Calculated properties

Compound, Space group, Case, Functional, Result
MgCd5SeTe5, Pm, "S substituting for Te (site 1 of 5), 1 in 10", r²SCAN, lattice constant a 7.843 Å; lattice constant b 4.541 Å; lattice constant c 11.09 Å; mean distance from the doped site to its 4 nearest neighbours 2.597 Å; change in volume per atom -2.704 %
Au2 Rh1 Sr8, "C2/m, #12", -, r²SCAN, lattice constant a 13.41 Å; lattice constant b 9.655 Å; lattice constant c 7.364 Å
N4 Ta2 Y1, "Cmcm, #63", -, r²SCAN, lattice constant a 3.115 Å; lattice constant b 10.16 Å; lattice constant c 10.33 Å
Co1 Pt3 Se8, "R3̄m, #166", "Pd-for-Pt substitution (Pd_{Pt}), 16.7% Pd-doped", r²SCAN+rVV10, lattice constant a 7.300 Å; lattice constant c 16.57 Å; mean distance from the doped site to its 6 nearest neighbours 2.505 Å; change in volume per atom -0.184 %
Cl5 Cs2 Mo1 O1, "I4mm, #107", -, HSE06, lattice constant a 7.396 Å; lattice constant c 10.46 Å; density 3.220 g/cm³; mean distance to the nearest neighbour 2.541 Å; shortest distance between two atoms 1.662 Å
InGa2As3, Pmm2, "Al substituting for Ga (site 1 of 3), 1 in 8", r²SCAN, lattice constant a 4.105 Å; lattice constant b 12.34 Å; lattice constant c 5.819 Å; mean distance from the doped site to its 4 nearest neighbours 2.477 Å; change in volume per atom 0.008 %
Li2 Mg1 S4 Si1, "I4̄2m, #121", -, PBEsol, lattice constant a 5.373 Å; density 2.048 g/cm³; mean distance to the nearest neighbour 2.242 Å; mean distance from S to its 4 nearest neighbours 2.346 Å
Ca1 La4 Se5, "I4/m, #87", "Te-for-Se substitution (Te_{Se}) (next to 1 Ca and 5 La), sublattice concentration 1/15", r²SCAN, lattice constant a 9.646 Å; lattice constant c 6.108 Å; mean distance from the doped site to its 6 nearest neighbours 3.158 Å; change in volume per atom 1.397 %
Al1 As5 Ga5 Sb1, "Pm, #6", -, r²SCAN, lattice constant a 7.039 Å; lattice constant b 4.065 Å; lattice constant c 9.954 Å
A15 V₃Ge, -, "Ca-for-vanadium substitution (Ca_{V}), sublattice concentration 1/24", r²SCAN, lattice constant a 4.783 Å; mean distance from the doped site to its 14 nearest neighbours 2.900 Å; change in volume per atom 3.029 %
NbAl8, R3m, far pair, r²SCAN, lattice constant a 8.418 Å; lattice constant c 14.12 Å; shortest distance between the two Nb atoms 4.644 Å
B1 Mg3 N3, "P6₃/mmc, #194", "Se-for-N substitution (Se_{N}) (5-fold site), sublattice concentration 1/24", r²SCAN, lattice constant a 3.597 Å; lattice constant c 16.05 Å; mean distance from the doped site to its 5 nearest neighbours 2.431 Å; change in volume per atom 3.915 %
Rb4AuBr3, Cmmm, -, r²SCAN, lattice constant a 9.829 Å; lattice constant b 13.88 Å; lattice constant c 4.897 Å
Ge2 Pd6 Sb1, "P6̄2m, #189", -, r²SCAN, lattice constant a 7.029 Å; lattice constant c 3.347 Å; density 10.50 g/cm³; mean distance to the nearest neighbour 2.565 Å; shortest distance between two atoms 2.475 Å
Sb2 Te1 Y3, -, "(101̄0) thin film, approximately 11 Å thick, {211} in cubic notation", PBEsol, lattice constant a 4.324 Å; lattice constant b 10.57 Å; mean distance to the nearest neighbour 2.960 Å; height between the outermost atoms 10.14 Å
Al4 Ni1 Ru3, "Pmmm, #47", "Co-for-Ni substitution (Co_{Ni}), 16.7% Co-doped", r²SCAN, lattice constant a 3.003 Å; lattice constant b 4.143 Å; lattice constant c 8.298 Å; mean distance from the doped site to its 14 nearest neighbours 2.701 Å; change in volume per atom -0.102 %
In1 Pb3 Zr5, "P6₃/mcm, #193", "Ga-for-In substitution (Ga_{In}), sublattice concentration 1/4", r²SCAN, lattice constant a 8.879 Å; lattice constant c 5.999 Å; mean distance from the doped site to its 8 nearest neighbours 2.838 Å; change in volume per atom -0.838 %
Cd2 Cs1 Rb3 Sn2, "Pm, #6", -, r²SCAN, lattice constant a 7.152 Å; lattice constant b 6.785 Å; lattice constant c 7.413 Å; β of the conventional cell 105.9 °
Ca1 Pt1 Si1, "P2₁3, #198", "Sn-for-Si substitution (Sn_{Si}), sublattice concentration 1/16", r²SCAN, lattice constant a 6.374 Å; mean distance from the doped site to its 3 nearest neighbours 2.563 Å; change in volume per atom 1.417 %
Mo5 W4, "I4/mmm, #139", "Re-for-W substitution (Re_{W}), sublattice concentration 1/12", r²SCAN, lattice constant a 9.468 Å; lattice constant c 3.154 Å; mean distance from the doped site to its 8 nearest neighbours 2.725 Å; change in volume per atom -0.248 %
Mg1 Sr2 Zn1, "R3m, #160", -, r²SCAN, lattice constant a 4.741 Å; lattice constant c 23.82 Å; density 2.847 g/cm³; mean distance to the nearest neighbour 3.113 Å; shortest distance between two atoms 2.737 Å
SrTi2Nb2O6, Cmmm, "N substituting for O (3-fold site), 1 in 18", PBEsol, lattice constant a 5.734 Å; lattice constant b 5.753 Å; lattice constant c 8.044 Å; mean distance from the doped site to its 3 nearest neighbours 2.000 Å; change in volume per atom 0.417 %
N4 Ta1 Ti4, "I4/m, #87", "W-for-Ti substitution (W_{Ti}), sublattice concentration 1/16", r²SCAN, lattice constant a 6.692 Å; lattice constant c 4.272 Å; mean distance from the doped site to its 5 nearest neighbours 2.158 Å; change in volume per atom 0.023 %
As1 B4 P1 Sb2, "R3m, #160", "Ge-for-As substitution (Ge_{As}), sublattice concentration 1/4", r²SCAN, lattice constant a 3.505 Å; lattice constant c 34.62 Å; mean distance from the doped site to its 4 nearest neighbours 2.107 Å; change in volume per atom -0.093 %